| Crystal | Space group | System | Functional | Result |
|---|---|---|---|---|
| ordered Sn0.125Si0.875 | P2_1/m, No. 11 | [001] axis strained uniaxially by -0.8% | DFT (LDA) | cell volume per atom 21 A^3/atom |
| Al3GaTe4 | I422 | at 3 GPa | DFT-PBEsol | volume strain εV -7.584 % |